Within harmonic transition-state theory on RPBE//rev-vdW-DF2, the reaction Ni(CH2CHCH2)(Cp)* + H* → Ni(Cp)* + CH3CHCH2* on Ni/Si-terminated NiSi(111) (remark: the barrier may be far too high, as the path may not begin at the reactant's lowest pose; only an estimate, as no saddle converged) is found to have a log10 of the forward rate constant in s⁻¹ at 200 °C, per site at unit coverages of -1.2, a log10 of the forward rate constant in s⁻¹ at 300 °C, per site at unit coverages of 1.4, a log10 of the forward rate constant in s⁻¹ at 400 °C, per site at unit coverages of 3.1 and a common logarithm of the rate constant of the back reaction in s⁻¹ per site, at 300 °C and unit coverages of -15.6.
C on O's site in monoclinic HfO2 (space group P21/c) (charge +1, spin 1/2, on the O site with 3 Hf at a mean 2.08 Å, about C1 symmetry) was studied in PBEsol on HSE06 geometries, where its net spin magnetization summed over all C sites equals 0.66 electrons, its net spin magnetization summed over all Hf sites equals 0.09 electrons and its net spin magnetization summed over all O sites equals 0.24 electrons.
Within HSE06 (partly with r²SCAN force constants) + T-matrix and Boltzmann transport, iron at an interstitial site (Fe_{i}) in Si-I (charge state +1, 3 unpaired electrons, free-carrier scattering neglected, defect concentration 1 × 10²⁰ cm⁻³, T = 300 K, RTA) (remark: the same calculation in r2SCAN missed its lab check on dopants that give free carriers; leaves out scattering by the defect's spin or reorientation; rough, as its electronic state depends on the k-points) is found to have a phonon frequency at 50% thermal conductivity accumulation of 1.5 THz and a MFP at the 50% point of the phonon thermal conductivity accumulation function of 1900 nm.
Within r²SCAN-D4//ωB97X-D3(BJ), the ZnCl + HCl abstraction channel of the gas-phase H + ZnCl2 reaction (remark: the same calculation in ωB97M-V missed its lab check on activation energies) is found to have an activation enthalpy ΔH‡ at 298 K for the doublet pathway from isolated reactants of 5.2 kJ/mol.
Within DFT (r2SCAN), C substituting for Al in an off-center position in Al2Sc (space group No. 227) is found to have a relaxation volume in a 192-site supercell of -5.7 Å^3, a minimum interatomic distance between the defect atom and Al of 2.10 angstrom and an off-center displacement of the C defect atom of 1.27 angstrom.
the reactant complex of the gas-phase reaction Si(CH3)3(N(CH3)2) + Si(NH2)(OSiH3)3 → Si(CH3)3(NHSi(OSiH3)3) + HN(CH3)2 (singlet; second reactant: a molecular model of an amino group on oxide; surface modeled: silicon oxynitride) was studied in PW6B95-D3(BJ)//ωB97X-D3(BJ) (remark: not checked against measurements), where its relative enthalpy at 298 K (vs. separated reactants) equals -32.8 kJ/mol.
Within DFT (PBEsol), the bcc Ta(110) / fcc Cu(111) junction (listed from the bottom up, matched at 10:14 surface cells, strained by up to 1.6%, each crystal's close-packed rows turned from the last one's by 9°) (remark: the same calculation in r2SCAN missed its lab check; an idealized interface) is found to have a work of adhesion between lower tantalum and upper copper of 3.65 J m⁻².
Silicon-site yttrium (YSi) in 3C-SiC (space group No. 216) was studied in hybrid DFT (HSE06), where its distance between Y and its nearest neighbor C in the +1 charge state equals 2.21 angstrom, its Y dopant offset from the lattice site at q = +1 equals 0.19 angstrom, its distance between Y and its nearest neighbor C in the 0 charge state equals 2.20 angstrom, its Y dopant offset from the lattice site at q = 0 equals 0.17 angstrom, its distance between Y and its nearest neighbor C in the -1 charge state equals 2.20 angstrom and its Y dopant offset from the lattice site at q = -1 equals 0.01 angstrom.
the O-site F dopant in amorphous InGaZnO (In/Ga/Zn = 3/2/1) (first coordination shell of the O site before defect formation: Ga 1.87 Å, Zn 2.04 Å, Zn 2.09 Å, In 2.10 Å) was studied in HISS (remark: a learned potential made the glass; not checked against measurements; one site in one model), where its energy of reaction of ½F2 with the oxygen vacancy of charge 0 to give a filled site of charge +1 (Fermi level at the bottom of the conduction band, negative if energetically favourable) equals -4.59 eV and its energy of reaction of ½F2 with the oxygen vacancy of charge +2 to give a filled site of charge +1 (Fermi level at the bottom of the conduction band, negative if energetically favourable) equals -5.13 eV.
the reaction Rh(cod)(Cp)* → Rh(cyclo[CH2CH2CHCHCH2CHCHCH])(Cp)* + H* on Rh(111) precovered with 1.3 (Cp) per nm² (1.57 nm² cell, cod: 1,5-cyclooctadiene) was studied in RPBE//rev-vdW-DF2 (remark: any barrier to entering the layer is left out), where its energy of the activated complex relative to the reactant in the gas phase equals 1.44 eV.
Within LAK on r²SCAN geometries, an H atom (neighbours Zn at 1.90 Å (which has 4 O), In at 1.91 Å (4 O); nearest O at 2.70 and 2.75 Å) at an O vacancy holding one H (charge +1; as H on metal; the missing O was bonded to 1 In, 2 Ga and 1 Zn; nearest metals Zn at 2.0 Å, Ga at 2.2 Å, In at 2.3 Å, Zn at 3.3 Å and Ga at 3.4 Å) in amorphous InGaZnO4 (remark: such values missed their lab check, which had only other elements; a learned potential made the glass; includes a lasting rearrangement of the glass) is found to have a ²H QCC (C_Q) of 0.048 MHz and an EFG asymmetry parameter η of 0.09.
Cu(100) + 15.8 O/nm² (adsorbed on the bare surface) (1.01 nm² surface cell) was studied in r²SCAN+rVV10 (remark: a rebuilt layer, which a real surface needn't reach; r2SCAN+rVV10's magnetism here may be an artefact), where its mean net atomic charge (Bader) before modification, surface Cu that gains 2 added O neighbours equals 0.00 e, its average Bader charge on surface Cu atoms with 2 added O, after surface modification equals 0.53 e, its average initial length of the Cu–Cu back bonds left unbroken by the modification, for surface Cu atoms that bond to 2 added O equals 2.512 angstrom and its avg. Cu-Cu back bond length, modified surface, intact bonds, surface Cu with 2 added O equals 2.623 angstrom.